We ran HSE on the point defect V_Cd[0] in CdO (cadmium oxide) (Pm-3n) (Cd-rich environment, 24 atoms per supercell) (remark: doubtful: it includes the strain energy of another functional's geometry) and found that its defect formation enthalpy ΔHf is 5.82 eV.
We ran GGA-PBEsol on the point defect Ca_Cd[0] in Cs₂CaCd₂Te₄ (C2/m) (vs. pure elements, 36 atoms/cell) (remark: doubtful: it relaxed to a cell whose proportions differ from the given one's by over 8%) and found that its defect formation enthalpy ΔHf is -1.81 eV.
We ran GGA-PBEsol on the point defect V_Nb[0] in NbWSi₃C₅ (P3m1) (vs. pure elements, 40 atoms/cell) and found that its defect formation enthalpy ΔHf is 3.82 eV.
We ran HSE on the point defect v_Mo[0] (next to 5 Mo and 3 V) in VMo₆ (R-3m) (Mo-rich environment, 28 atoms per supercell) (remark: doubtful: it includes the strain energy of another functional's geometry) and found that its defect formation enthalpy ΔHf is 4.31 eV.
When the point defect V_Ba[0] (next to 9 Ba, 2 In and 2 Mg) in Ba₆Mg₂In (Fmmm) (vs. pure elements, 27 atoms/cell) is calculated with MACE-MPA-0 (machine-learned potential), the defect formation enthalpy ΔHf is 1.15 eV.
When the point defect V_O[0] (next to 2 Si) in HfGeSi₂O₈ (Immm) (vs. pure elements, 36 atoms/cell) is calculated with MS2 (remark: doubtful: it includes the strain energy of another functional's geometry), the defect formation enthalpy ΔHf is 6.33 eV.
We ran LDA on the point defect V_Ge[0] (next to 3 Ca and 6 Mg) in CaMgGe (P31m) (vs. pure elements, 27 atoms/cell) (remark: doubtful: it includes the strain energy of another functional's geometry) and found that its defect formation enthalpy ΔHf is 2.77 eV.
When the point defect Y_Al[0] (8-fold site) in Y₅PdAl₄ (P4/mmm) (vs. pure elements, 40 atoms/cell) is calculated with PET-OMat-S (machine-learned potential), the defect formation enthalpy ΔHf is 1.45 eV.
We ran PET-MAD-S 1.6 (machine-learned potential) on the point defect V_Al[0] (next to 8 Al, 3 Nb and 1 W) in TiNb₂WAl₁₂ (Cmm2) (vs. pure elements, 48 atoms/cell) and found that its defect formation enthalpy ΔHf is 1.88 eV.
When the point defect In_Ag[0] in La₃RhAg₂In₃ (P31m) (vs. pure elements, 27 atoms/cell) is calculated with SOGGA (remark: doubtful: it includes the strain energy of another functional's geometry), the defect formation enthalpy ΔHf is -0.47 eV.
When the point defect V_Y[0] (next to 3 S and 3 Se) in Y₈PSe₄S₃ (R-3m) (vs. pure elements, 32 atoms/cell) is calculated with MACE-MPA-0 (machine-learned potential), the defect formation enthalpy ΔHf is 1.17 eV.
We ran PET-OMAD-S (machine-learned potential) on the point defect v_Ta[0] in TiTa₂VSi₈ (C2) (vs. pure elements, 36 atoms/cell) and found that its defect formation enthalpy ΔHf is 1.65 eV.
We ran r²SCAN on a neutral Sc-on-Zn antisite in Sc3Zn2Ga (P4/mmm) (24-atom cell, from the pure elements) and found that its defect formation enthalpy ΔHf is 1.90 eV.
We ran GGA-PBEsol on a neutral In vacancy (site 2 of 2) in In2Al5P4As3 (R3m) (42-atom cell, from the pure elements) (remark: doubtful) and found that its defect formation enthalpy ΔHf is 2.46 eV.
We ran SevenNet-l3i5 (machine-learned potential) on the point defect Sb_Pd[0] (12-fold site) in Pd₆SnSb₂ (P-62m) (vs. pure elements, 27 atoms/cell) and found that its defect formation enthalpy ΔHf is 1.91 eV.
We ran HSE on a neutral Si vacancy in HfTa2Si2 (P4/mbm) (40-atom cell, from the pure elements) (remark: doubtful: it includes the strain energy of another functional's geometry) and found that its defect formation enthalpy ΔHf is 2.78 eV.